| Compound | Space group | Theory | Result | measured |
|---|---|---|---|---|
| Ga₂EuSi₂O₈ | P3̄ | hybrid DFT (HSE06) | calculated minimum direct energy gap 2.17 eV | - |
| NiPtB₂O₆ | R3̄ | hybrid DFT (HSE06) | calculated minimum direct energy gap 3.99 eV; calculated energy gap including spin-orbit interaction 3.91 eV | - |
| CuBaPo₂O₇ | Ama2 | hybrid DFT (HSE06) | calculated minimum direct energy gap 1.67 eV; calculated energy gap including spin-orbit interaction 1.70 eV | - |
| CsUTaS6 | P312 | hybrid DFT (HSE06) | calculated minimum direct energy gap 1.93 eV; calculated energy gap including spin-orbit interaction 1.67 eV; calculated minimum vertical band gap in the presence of SOC 1.67 eV | - |
| Pu₂LaTl₃Se₆ | C2/m | hybrid DFT (HSE06) | calculated minimum direct energy gap 2.10 eV | - |
| VK₂S₃ | P1̄ | r2SCAN+rVV10 | calculated minimum direct energy gap 1.01 eV | - |
| NpGa₂InCl₆ | R3 | r2SCAN+rVV10 | calculated minimum direct energy gap 1.91 eV; calculated energy gap including spin-orbit interaction 1.79 eV | - |
| C₁₈H₁₆N₂O₂ | P1̄ | hybrid DFT (HSE06) | calculated minimum direct energy gap 3.01 eV; calculated energy gap including spin-orbit interaction 2.98 eV | - |
| CaTiO3 | Imma | hybrid DFT (HSE06) | calculated minimum direct energy gap 3.83 eV; calculated energy gap including spin-orbit interaction 3.75 eV | CaTiO3 (orthorhombic perovskite, Pnma): smallest direct gap = 3.5 eV (Gamma-Gamma, approximate); CaTiO3 (orthorhombic, Pnma): band gap = 3.6 eV |
| C14H14ClN | P-1 | hybrid DFT (HSE06) | calculated minimum direct energy gap 3.93 eV; calculated energy gap including spin-orbit interaction 3.81 eV | - |
| FrHPO3F | P-1 | hybrid DFT (HSE06) | calculated minimum direct energy gap 6.72 eV; calculated energy gap including spin-orbit interaction 6.69 eV; calculated minimum vertical band gap in the presence of SOC 6.69 eV | - |
| RbPaP₂O₈ | P3̄ | hybrid DFT (HSE06) | calculated minimum direct energy gap 4.50 eV; calculated energy gap including spin-orbit interaction 4.33 eV; calculated minimum vertical band gap in the presence of SOC 4.33 eV | - |